First-principles data

ωB97M-V//ωB97X-D3(BJ) predicts that the gas-phase ligand exchange TaBr5 + SiH2Cl2 → TaHBr4 + SiHBrCl2 (remark: not checked against measurements) has an enthalpic barrier at 298 K from infinitely separated reactants along the singlet reaction path of 63.9 kJ/mol.

PBEsol + non-self-consistent spin-orbit coupling on rescaled r2SCAN geometries predicts that a free-standing (111) slab, 1.11 nm thick, of Ir (space group Fm-3m) (5-atomic-layer film with current flowing along [1-21] at 300 K) (remark: not checked against measurements) has a Sharvin conductance per width GSh/W at a Fermi-level offset of -0.2 eV of 24.7 G₀/nm, a Sharvin conductance per width GSh/W at a Fermi-level offset of -0.1 eV of 25.5 G₀/nm, a Sharvin conductance per width GSh/W at a Fermi-level offset of +0.1 eV of 23.2 G₀/nm and a Sharvin conductance per width GSh/W at a Fermi-level offset of +0.2 eV of 22.5 G₀/nm.